Simulation summary

compound & space group & system & functional & remark & result \\
\hline
OsAl & Pm-3m & Y migration by the vacancy mechanism, on Os's site, paired with a vacancy of Os, rich limits set by the pure elements or spontaneous vacancies, ignoring other compounds & optB86b-vdW on r²SCAN geometries & the same calculation in r2SCAN missed its lab check; an upper bound; diffusion in real samples may be far faster & Os-rich activation energy for diffusion via equilibrium vacancies 3.87 eV; Al-rich activation energy for diffusion via equilibrium vacancies 3.13 eV \\
C diffusion along a Σ9 symmetric tilt grain boundary in bcc Mo with (114) boundary plane and [1-10] tilt axis & - & - & GGA-PBEsol & the same calculation in r2SCAN missed its lab check & substitutional carbon energy relative to the most stable carbon state there 2.43 eV; interstitial carbon energy relative to the most stable carbon state there 0.00 eV \\
(0001)-oriented α-quartz (SiO2) with 9.7 × 10¹⁴ geminal surface hydroxyls per cm² & - & etch step (*O)SiCl3 + HCl(g) → *OH + SiCl4(g) (HCl breaking the last Si-O back bond; once the site has reacted with 1 HCl), 1.44 nm² cell & r²SCAN+rVV10 & - & zero-point energy correction to the barrier relative to the adsorbed reactant -0.07 eV; ZPE(TS) − ZPE(separated reactants) -0.01 eV; ZPE correction to the reactant adsorption energy 0.06 eV; ZPE contribution to the overall reaction energy (reactants and products both separated) 0.11 eV \\
Mo2C & Pbcn & Na migration by the vacancy mechanism, on Mo's site, paired with a vacancy of Mo, axes a < c < b & PBEsol on r²SCAN geometries & not checked against measurements & solute–vacancy binding enthalpy at 0 K (positive when the pair is bound) 0.82 eV \\
rutile germanium dioxide & P42/mnm, No. 136 & defect pair of Ga at the Ge position and Si at the Ge position, charge 0, spin 1/2, about Cs symmetry, nucleus: O with 1 Si at 1.84 Å, 1 Ge at 2.05 Å and 1 Ga at 2.08 Å, with the most spin & DD-PBE0 on HSE06 geometries & - & ¹⁷O isotropic hyperfine coupling constant -55.5 MHz; anisotropic part b of the ¹⁷O hyperfine interaction (A∥ = a_iso + 2b) -121 MHz; ¹⁷O quadrupole coupling constant -11.1 MHz; atomic spin population (Voronoi partitioning) 0.786 electrons \\
the aqueous cleavage of the Ta-O bond of TaO(OH)2-OTaO(OH)2 (a cluster model of Ta2O5) by OH⁻ & - & no further explicit waters, etchant at 1 mol/L, hydrolysis & LC-ωPBE-D3(BJ)/SMD//B3LYP-D4 & this method missed its lab check; includes the metal's uptake of water; the metal may hold too few waters; with so few waters the separated reactants lie too high, so the etchant seems too reactive; forms with a further bridge, which can be much lower, were left out & ΔG of the reactant complex vs. separated reactants (25 °C) -122.0 kJ/mol; G(product complex) − G(separated reactants) at 25 °C -53.3 kJ/mol \\
bare Ta(110) & - & surface Ta atom (bonded to 10 Ta, and to Hf of the adsorbate; 0.1 Å below the adsorbate-free surface's top heavy atom) beside the adsorbed product of the step Hf(NMe2)4 → Hf(NMe2)3* + NMe2*, coverage 0.81 per nm² & r²SCAN+rVV10 & the product may have lower forms & smallest bonded Ta–Ta distance 2.72 Å; largest bond length d(Ta–Ta) 3.37 Å; interatomic distance of the Ta-Hf bond (substrate to adsorbate) 2.85 Å \\
Cu diffusion along the Al(111)/Ti-terminated TiN(111) coincidence interface & - & matched at 13:12 surface cells, rotated by 16.1°, TiN strained by -1.7% and -1.7% & r²SCAN & this method missed its lab check; an idealized interface & Q along [-101] (formation + migration) 1.10 eV; Q along [1-21] (formation + migration) 1.10 eV; change in diffusion activation energy from bulk to boundary (direction of lowest activation energy) -0.29 eV; activation enthalpy of s·δ·D_gb relative to volume diffusion, lowest-energy direction -0.46 eV \\
titanium nitride & Fm-3m, No. 225 & interstitial C atom, most stable site, C takes a site of N and pushes that atom out, C next to 1 N, host N displaced off the lattice sites & r²SCAN & rough, from a coarse k-mesh & V_rel 12.0 Å³ \\
Pca2₁ ZrO2 with 6.25% Lu on cation sites, compensated by vacancies on 1.56% of O sites & - & (111) film at +2% biaxial strain, one quasi-random Zr30Lu2O63 cell, uniform polarization reversal through the tetragonal structure & r²SCAN+rVV10 & the tetragonal structure is distorted & average anion displacement during polarization switching, measured against the cations 0.482 Å; average effective charge carried by an anion during switching -1.96 e \\
ZrSSe on PtSe2 with the Se plane at the interface (Se-Zr-S upward), AbC AbC stacking & - & sites lettered from the bottom, anions in capitals, strained to a common lattice & rev-vdW-DF2 with spin-orbit coupling & not checked against measurements & calculated VBM–CBM gap 0.19 eV \\
V_O + N near the interface of a-ZrO2 on a-Al2O3 & - & 0.1 Å into the amorphous Al2O3 from interface 1 & HSE & one site in one model; a metastable level; a nearby site is lower; a lower state of another sort isn't counted; includes a wider rearrangement of the stack; an unsure charge correction; this method missed its lab check & (+4/+3) charge transition level above the a-ZrO2 VBM 1.36 eV \\
β-gallium oxide & - & defect pair of C at the O position and Li at the Ga position, charge +2, at a 6-fold site of Ga, 3-fold site of O and a 4-fold site of O, C1 symmetry, local vibrational mode: the highest of 3, mainly a stretch of O-C & r²SCAN & its lab check passed, but had no case like this; the structure may be metastable in r2SCAN & ω_harm 1349 cm^-1; harmonic vibrational wavenumber after ¹²C → ¹³C isotopic substitution of the defect's C 1314 cm^-1; harmonic frequency ω with an O atom 1.28 Å away from the defect's C labeled as ¹⁸O instead of ¹⁶O 1330 cm^-1 \\
hydroxylated α-Al2O3(0001), with 15.3 bridging OH per nm² & - & surface O atom (bonded to H and 2 Al, and to Mg of the adsorbate; 0.1 Å above the adsorbate-free surface's top heavy atom) beside the adsorbed product of the step O-H* + O-Mg(C5H5)* → (O)2Mg* + CpH (earlier: MgCp2 binds at O-H and loses Cp as CpH), coverage 0.73 per nm² & PBEsol ΔSCF on r²SCAN+rVV10 geometries & its lab check passed, but had no case like this; the product may have lower forms & BE(O 1s) relative to E_vac of the surface prior to adsorption (single-line experimental calibration) 536.65 eV; O 1s chemical shift referenced to the substrate's own O 1s line 2.31 eV \\
Al2O3 on Al0.25Ga0.75N(0001) & - & added F atom (bonded to 2 Al at 1.90 to 2.10 Å and 1 Ga at 1.98 Å; 0.8 Å into the amorphous Al2O3 from the interface at the Ga face (0001) of Al0.25Ga0.75N) at an O vacancy with added F (charge +1; 0.8 Å into the amorphous Al2O3 from the interface at the Ga face (0001) of Al0.25Ga0.75N) in a stack & HSE & one small model of the interface; the glass has partly ordered & F IAO charge (ground state) -0.44 e \\
perovskite SrTiO3 with 1 Na for Sr and 1 Nb for Ti in 8 formula units & - & one quasi-random cell, stress-free, space group Cm, pseudocubic axes a ≤ b ≤ c & r²SCAN+rVV10 & not checked against measurements; the cell is polar, so this may be a frozen ferroelectric's response; omits the quantum motion that keeps real SrTiO3 non-polar; includes local shifts around the defects & ionic polarisation (point-charge model, formal valences) 14.3 μC cm⁻² \\